| Compound | Symmetry | Theory | Result |
|---|---|---|---|
| K2NaTlZn6O8 | P21 | Boltzmann equation in r2SCAN | off-diagonal share of κ_lat at 300 K with the r2SCAN meta-GGA 45 %; ratio of largest to smallest principal lattice thermal conductivity at 300 K from the phonon Boltzmann equation at the r²SCAN level 1.67; lattice contribution to the thermal conductivity along the least conducting axis at 300 K, calculated by solving the BTE with the r²SCAN functional 0.82 W m-1 K-1; r2SCAN average phonon linewidth-to-frequency ratio at 300 K 4.4 %; directionally averaged lattice thermal conductivity κL at 300 K from the r2SCAN phonon BTE 1.07 W m-1 K-1 |
| CuO2Rh | #194 | r2SCAN+U, quasi-harmonic to first order | directionally averaged coefficient of linear thermal expansion αL at 300 K from r2SCAN+U 4.0 ppm/K; mean linear thermal expansion coefficient from 300 to 1000 K calculated with r2SCAN+U 5.4 ppm/K; thermodynamic Grüneisen parameter at 300 K from r2SCAN with a Hubbard U correction 0.76; r2SCAN+U thermal pressure coefficient at 300 K 2.01 MPa/K; lattice thermal expansion coefficient d(ln a)/dT at T = 300 K (r²SCAN+U) 4.3 ppm/K; αb at 300 K from r2SCAN+U 4.3 ppm/K |
| C7Si8 | #21 | r²SCAN | theoretical density 3.09 g/cm3; cohesive energy 6.26 eV per atom |
| CsO6Sb2(311) surface | #227 | r2SCAN+rVV10 | surface energy γ 0.62 J/m2 |